Simulation summary

LAK on r2SCAN geometries gives an H atom (of a hydroxyl; nearest O at 0.967 and 2.27 Å; its O has Zn at 1.96 Å (which has 5 O), In at 2.12 Å (4 O)) at interstitial H (charge -1; as a hydroxyl; nearest metals Zn at 2.4 Å, Ga at 2.5 Å, In at 2.5 Å, In at 2.8 Å and Ga at 3.2 Å) in low-density amorphous structure of InGaZnO4 at 5.53 grams per cubic centimetre (remark: such values missed their lab check, which had only other elements; a learned potential made the glass; metals trap two of the electrons, and in HSE06 such forms are almost never as stable as charge +1; includes a lasting rearrangement of the glass) a ²H quadrupolar coupling constant (C_Q) of 0.295 MHz and an electric-field-gradient (EFG) asymmetry η of 0.03.